Simulation summary

HfO2 (monoclinic, (001) orientation) on SiO2 (amorphous), Si atom (bonded to 3 O at 1.58 to 1.65 Å and 1 Si at 2.30 Å; 1.6 Å from the defect's centre; 2.1 Å into the amorphous SiO2 from the interface) at an O vacancy (charge 0; 3.5 Å into the amorphous SiO2 from the interface) in a stack | PBEsol ΔSCF on HSE06 geometries (remark: atoms' shifts narrowly missed their lab check; one small model of the interface; the frozen core made Si's shifts 12% too large in test molecules) | core-level Si 2p binding-energy shift (relative to the same atom without the defect) -0.53 eV | initial-state part of the Si 2p shift (relative to the same atom without the defect) -0.14 eV | final-state (screening) part of the Si 2p shift (relative to the same atom without the defect) -0.39 eV
SiO2 on Si(001) (model 2), Si atom (bonded to 1 O at 1.68 Å and 3 Si at 2.36 to 2.39 Å; 1.7 Å from the defect's centre; 2.5 Å into the Si from the interface) at a regular Si-Si bond with added 2 H (charge 0; 1.3 Å into the Si from the interface) in a stack | r2SCAN ΔSCF on HSE06 geometries (remark: atoms' shifts narrowly missed their lab check; one small model of the interface; atoms move off their sites; the named bond stays whole, and another breaks; the frozen core made Si's shifts 12% too large in test molecules) | core-level Si 2p binding-energy shift (relative to the same atom without the defect) -0.03 eV